{"formula": "BeAl2SiN4", "sg": "I-42m", "case": "point defect Cd_Al, 1/16 substitution", "xc": "SevenNet-0 (machine-learned potential)", "substitution energy E_sub [eV]": 5.53}
{"formula": "Ta2NbCN2", "sg": "P3m1", "case": "point defect P_N (next to 6 Ta), 1/8 substitution", "xc": "r²SCAN", "substitution energy E_sub [eV]": 2.82}
{"formula": "V3Te2", "sg": "I4/mmm", "case": "point defect P_Te, 1/10 substitution", "xc": "OFR2", "remark": "doubtful: it includes the strain energy of another functional's geometry", "substitution energy E_sub [eV]": -0.45}
{"formula": "ScZrSnC", "sg": "P-3m1", "case": "point defect Lu_Sc, 1/8 substitution", "xc": "r²SCAN", "substitution energy E_sub [eV]": 0.21}
{"formula": "Sc4CoAl3", "sg": "P4/mmm", "case": "point defect Ir_Co, 1/4 substitution", "xc": "r²SCAN", "substitution energy E_sub [eV]": -1.70}
{"formula": "zinc-blende InP", "sg": "F-43m", "case": "Hf substituting for In, 1 in 16", "xc": "PBEsol", "substitution energy E_sub [eV]": 0.26}
{"formula": "pyrochlore Ca2Nb2O7", "case": "point defect Sn_Nb, 1/8 substitution", "xc": "r2SCAN+D3(BJ)-ATM", "remark": "doubtful: it includes the strain energy of another functional's geometry", "substitution energy E_sub [eV]": 5.05}
{"formula": "Ag5Cu", "sg": "P-3m1", "case": "point defect Mn_Cu, 1/4 substitution", "xc": "PBEsol", "remark": "doubtful", "substitution energy E_sub [eV]": 0.45}
{"formula": "Y4SiAsS2", "sg": "P2/m", "case": "point defect Sn_Si, 1/4 substitution", "xc": "r2SCAN+rVV10", "substitution energy E_sub [eV]": 0.62}
{"formula": "Y4InSnC2", "sg": "P-6m2", "case": "point defect Pb_In, 1/4 substitution", "xc": "r²SCAN", "remark": "doubtful", "substitution energy E_sub [eV]": -0.68}
{"formula": "Hf2TiPt2Ni2As4", "sg": "Pm", "case": "Cu substituting for Ni (9-fold site), 1 in 6", "xc": "HSE06", "substitution energy E_sub [eV]": 0.99}
{"formula": "Ru2B3", "sg": "P63/mmc", "case": "point defect Pd_Ru, 1/16 substitution", "xc": "PBEsol", "substitution energy E_sub [eV]": 1.93}
{"formula": "Rh4CuAl3", "sg": "Pmmm", "case": "point defect Ni_Cu, 1/4 substitution", "xc": "r2SCAN+rVV10", "substitution energy E_sub [eV]": 0.26}
{"formula": "ZrSn2Se6", "case": "point defect P_Se in a sheet, 1/24 substitution", "xc": "SevenNet-0 (machine-learned potential)", "substitution energy E_sub [eV]": 1.09}
{"formula": "wurtz-stannite Ag2CdSiS4", "case": "point defect Sn_Si, 1/4 substitution", "xc": "MACE-MPA-0 (machine-learned potential)", "substitution energy E_sub [eV]": 0.96}
{"formula": "Ba3ScTi2O9", "sg": "P-3m1", "case": "point defect Zr_Ti, 1/4 substitution", "xc": "r²SCAN", "substitution energy E_sub [eV]": -0.74}